{"formula": "melt-quenched amorphous InGaZnO₄ (quench rate 3 K/ps)", "case": "O atom (bonded to 1 In, 1 Ga and 1 Zn; 2.79 Å from the defect) at an O vacancy holding one H (charge +1; as H on metal; the missing O was bonded to 1 In, 1 Ga and 2 Zn; nearest metals Ga at 1.9 Å, Zn at 2.1 Å, Zn at 2.5 Å, In at 2.6 Å and Ga at 3.5 Å)", "xc": "r2SCAN meta-GGA", "remark": "such values missed their lab check; a learned potential made the glass", "oxygen-17 quadrupolar coupling C_Q [MHz]": 5.28, "EFG asymmetry parameter η": 0.86}
{"formula": "amorphous InGaZnO_x (In/Ga/Zn molar ratio 4/2/3)", "case": "O atom (bonded to 1 Ga and 3 Zn; 3.22 Å from the defect) at an O vacancy (charge 0; the missing O was bonded to 1 In, 1 Ga and 1 Zn; nearest metals Ga at 1.5 Å, Zn at 1.6 Å, In at 2.1 Å, In at 3.2 Å and In at 3.4 Å)", "xc": "LAK on r²SCAN geometries", "remark": "such values missed their lab check; a learned potential made the glass; the sign means little, as η is near 1", "oxygen-17 quadrupolar coupling C_Q [MHz]": 3.08}